Computed values

When a neutral magnesium antisite on the tin site in ordered MgRh2Sn0.5Ge0.5 [P4/mmm] (32-atom cell, from the pure elements) is calculated with BEEF-vdW (remark: doubtful: it includes the strain energy of another functional's geometry), the defect formation enthalpy ΔHf is -0.69 eV.
When a neutral platinum antisite on the germanium site (site 1 of 3) in Ca2Pt3AgGe4 [P-4m2] (30-atom cell, from the pure elements) is calculated with HSE06 hybrid DFT (remark: doubtful: it includes the strain energy of another functional's geometry), the defect formation enthalpy ΔHf is 0.45 eV.
We ran r2SCAN meta-GGA on a neutral arsenic monovacancy (site 3 of 6) in Ga5BAs6 [Cm] (72-atom cell, from the pure elements) (remark: doubtful) and found that its defect formation enthalpy ΔHf is 3.07 eV.
We ran rVV10 on a neutral chlorine monovacancy in ReOCl4 [I4] (30-atom cell, from the pure elements) and found that its defect formation enthalpy ΔHf is 1.95 eV.
We ran r²SCAN+SOC on a neutral Nb vacancy in Ti2NbSn [P4/mmm] (32-atom cell, from the pure elements) and found that its defect formation enthalpy ΔHf is 1.78 eV.
When a neutral scandium monovacancy (next to 3 Ag, 1 Cu, 4 Pt and 6 Sc) in Sc4Pt2AgCu [R-3m] (32-atom cell, from the pure elements) is calculated with HSE06 hybrid DFT (remark: doubtful: it includes the strain energy of another functional's geometry), the defect formation enthalpy ΔHf is 2.33 eV.
We ran DFT (PBEsol) on a neutral Pt-on-Y antisite (site 2 of 2) in Y3TaPt12 [P4/mmm] (32-atom cell, from the pure elements) and found that its defect formation enthalpy ΔHf is 4.53 eV.
When a neutral As-on-Ni antisite in Mg2Ni3As [R-3m] (24-atom cell, from the pure elements) is calculated with PET-OMat-S (machine-learned potential), the defect formation enthalpy ΔHf is 1.24 eV.
When a neutral lanthanum monovacancy in CaMgLaAg [P4mm] (32-atom cell, from the pure elements) is calculated with SOGGA11 (remark: doubtful: the cell isn't fully relaxed), the defect formation enthalpy ΔHf is 0.53 eV.
We ran MACE-MPA-0 (machine-learned potential) on a neutral germanium monovacancy in YCuMnGe2 [I-4m2] (25-atom cell, from the pure elements) and found that its defect formation enthalpy ΔHf is 1.80 eV.
We ran DFT (PBEsol) on a neutral silicon monovacancy (next to 4 Ge) in ordered Sn0.125Ge0.75Si0.125 [Cm] (48-atom cell, from the pure elements) (remark: doubtful: it relaxed to a cell whose proportions differ from the given one's by over 8%) and found that its defect formation enthalpy ΔHf is 1.98 eV.
When a neutral Cu-on-Mg antisite in MgLa2Cu3Zn4 [P-4m2] (40-atom cell, from the pure elements) is calculated with DFT (PBEsol), the defect formation enthalpy ΔHf is 0.22 eV.
When a neutral gold antisite on the cobalt site in ScCo4Au [F-43m] (24-atom cell, from the pure elements) is calculated with DFT (PBEsol), the defect formation enthalpy ΔHf is 0.30 eV.
When a neutral F vacancy (4-fold site) in Li2BF5 [I41/amd] (32-atom cell, from the pure elements) is calculated with LAK (remark: doubtful: it includes the strain energy of another functional's geometry), the defect formation enthalpy ΔHf is 7.44 eV.
We ran vdW-DF-cx on neutral interstitial silicon in ordered Sn0.1Ge0.1Si0.8 [P1] (30-atom cell, from the pure elements) (remark: doubtful: it includes the strain energy of another functional's geometry) and found that its defect formation enthalpy ΔHf is 3.52 eV.
We ran HSE06 hybrid DFT on a neutral zirconium antisite on the hafnium site (site 2 of 3) in ordered Hf1.5Zr0.5CSn [P3m1] (32-atom cell, from the pure elements) (remark: doubtful: it includes the strain energy of another functional's geometry) and found that its defect formation enthalpy ΔHf is -0.15 eV.
We ran HSE06+D3(BJ) on a neutral platinum monovacancy (next to 3 Se and 3 Te) in Pt3TeS2Se3 [P3m1] (36-atom cell, from the pure elements) (remark: doubtful: it includes the strain energy of another functional's geometry) and found that its defect formation enthalpy ΔHf is 3.18 eV.
We ran PET-MAD-S 1.6 (machine-learned potential) on a neutral C vacancy (site 4 of 5) in HfZr3WC5 [R3m] (30-atom cell, from the pure elements) and found that its defect formation enthalpy ΔHf is -0.02 eV.
When a neutral La vacancy (site 1 of 2) in La2YLuO6 [R3] (30-atom cell, from the pure elements) is calculated with DFT (PBEsol), the defect formation enthalpy ΔHf is 12.11 eV.
We ran vdW-DF-cx on a neutral sulfur monovacancy (site 1 of 4) in GeSb2S4 [R3m] (28-atom cell, from the pure elements) (remark: doubtful: it includes the strain energy of another functional's geometry) and found that its defect formation enthalpy ΔHf is 2.26 eV.
We ran DFT (PBEsol) on a neutral Cd-on-Hg antisite in Cd5HgS3Se3 [P3m1] (48-atom cell, from the pure elements) and found that its defect formation enthalpy ΔHf is -0.76 eV.
When a neutral chromium monovacancy in La2CoCrO6 [R-3] (40-atom cell, from the pure elements) is calculated with HSE06 hybrid DFT (remark: doubtful: it includes the strain energy of another functional's geometry), the defect formation enthalpy ΔHf is 8.71 eV.
We ran r2SCAN meta-GGA on a neutral lanthanum monovacancy in La2Pd3Zn6 [P31m] (33-atom cell, from the pure elements) and found that its defect formation enthalpy ΔHf is 3.60 eV.
We ran r²SCAN+rVV10 on a neutral zirconium antisite on the nickel site in ZrNiSi [Pnma] (24-atom cell, from the pure elements) and found that its defect formation enthalpy ΔHf is 2.66 eV.
When a neutral Sn vacancy (site 1 of 2) in SnGe3 [C2] (36-atom cell, Sn-rich) is calculated with mBEEF (remark: doubtful: it includes the strain energy of another functional's geometry), the defect formation enthalpy ΔHf is 3.05 eV.
We ran HSE06 hybrid DFT on a neutral silver antisite on the yttrium site in Y2PtAg [P4/mmm] (32-atom cell, from the pure elements) (remark: doubtful: it includes the strain energy of another functional's geometry) and found that its defect formation enthalpy ΔHf is 0.82 eV.
When a neutral Mg vacancy (site 2 of 3) in Mg6CrNiO8 [P4/mmm] (32-atom cell, from the pure elements) is calculated with DFT (PBEsol), the defect formation enthalpy ΔHf is 3.32 eV.
We ran BLYP on a neutral ruthenium monovacancy in Mg3Ru2Ga3 [P-62m] (24-atom cell, from the pure elements) (remark: doubtful: it includes the strain energy of another functional's geometry) and found that its defect formation enthalpy ΔHf is 0.31 eV.
We ran WC on a neutral yttrium antisite on the palladium site in YPdGa2 [Cmcm] (32-atom cell, from the pure elements) (remark: doubtful: it includes the strain energy of another functional's geometry) and found that its defect formation enthalpy ΔHf is 2.74 eV.
We ran PBEsol+D3(BJ) on a neutral antimony antisite on the gallium site (3-fold site) in Ga2B5P6Sb [R3m] (42-atom cell, from the pure elements) (remark: doubtful: it includes the strain energy of another functional's geometry) and found that its defect formation enthalpy ΔHf is 2.59 eV.
When neutral oxygen at an interstitial site in SrAu4Sb [F-43m] (24-atom cell, from the pure elements) is calculated with DFT (PBEsol), the defect formation enthalpy ΔHf is -1.13 eV.
When a neutral zirconium monovacancy in HfZrTaSi6 [P2] (36-atom cell, from the pure elements) is calculated with r²SCAN+SOC (remark: doubtful: it includes the strain energy of another functional's geometry), the defect formation enthalpy ΔHf is 4.55 eV.